GeO [Cmc21, orthorhombic], at 2 GPa | LDA | cell volume per atom 13.1 Å^3/atom
CoFe2Pd [P4/mmm, tetragonal], -0.8% uniaxial strain along [100] | EAM (force field) | cell volume per atom 12.4 Å^3/atom
Ti4VC2N3 [R3m] | LDA | cell volume per atom 9.2 Å^3/atom
AuInLi4Sn2 [R-3m, rhombohedral] | PBE | cell volume per atom 18.3 Å^3/atom